Computed values

a (11-23) grain boundary in Ru with S for its tight atom / PET-MAD (a learned potential, grain ang: 16, relaxed ang: 12) / segregation energy per point defect: -0.573 eV / boundary energy γ: 1.28 J m⁻² / GB expansion eGB: 0.858 Å
(10-15) ruthenium grain boundary decorated with C interstitials in voids 1 and 2 and a substitutional O atom on the compressed lattice site / PET-MAD (a learned potential) / segregation energy per point defect: -1.17 eV / boundary energy γ: -0.0147 J m⁻² / GB expansion eGB: 0.690 Å